| Crystal | Symmetry | Case | measured | Theory | Remark | Result |
|---|---|---|---|---|---|---|
| BaO (barium oxide) | P63mc | - | BaO (Fm-3m): formation enthalpy -553.5 kJ/mol | DFT-LDA | - | formation energy -2.81 eV per atom |
| MgTl2SiTe4 | I-42m | - | - | GLLB-SC | - | hole mass (harmonic mean over directions) 0.579 m_e |
| Ba4Li3AgSb4 | Imm2 | - | - | r²SCAN+rVV10 | - | calculated band gap 0.79 eV |
| Zn5Se4Te | I-4m2 | -1% isotropic strain within the (100) plane | - | PET-OMAD-S+D3(BJ) (machine-learned potential) | - | lowest optical phonon at the zone centre (negative if imaginary) 41.46 cm⁻¹ |
| Li4MgN2 | R-3m | - | - | hybrid DFT (HSE06) | doubtful | hole mass (harmonic mean over directions) 1.439 m_e |
| GaCl2I | P-1 | - | - | HSE06+D3 | - | calculated smallest direct gap 4.548 eV |
| WSi (tungsten silicide) | P4/nmm | - | - | DFT (r2SCAN) | - | density of states within about 0.2 eV of the Fermi level 0.228 states/eV per atom; mean Fermi velocity 5.218 10⁵ m/s; shear modulus (Hill average) 175.7 GPa; Young's modulus (Hill average) 428.8 GPa; elastic constant C11 398.9 GPa; elastic constant C12 172.2 GPa |
| Ga2AlPAs2 | P3m1 | -0.75% biaxial strain in the (0001) plane | - | DFT (PBEsol) | - | volume 21.6 Å³ per atom |
| LaYNb2O8 (lanthanum yttrium niobium oxide) | I-4 | - | - | DFT (r2SCAN) | doubtful | electron effective mass 3.38 electron masses |
| Cs2VOF5 | I4mm | - | - | optB88-vdW | doubtful: it includes the strain energy of another functional's geometry | formation energy -3.05 eV per atom |
| B2CS | I-42d | - | - | SevenNet-l3i5 (machine-learned potential) | - | elastic constant C44 186.6 GPa; Poisson's ratio (Hill average) 0.220; longitudinal speed of sound in a polycrystal 11.19 km/s; transverse speed of sound in a polycrystal 6.709 km/s; elastic Debye temperature 1062 K |
| Li5NBr2 | Immm | +2.25% shear, axes [010] and [100] | - | PET-OMat-S (machine-learned potential) | without LO-TO splitting | highest zone-center phonon 642 cm⁻¹ |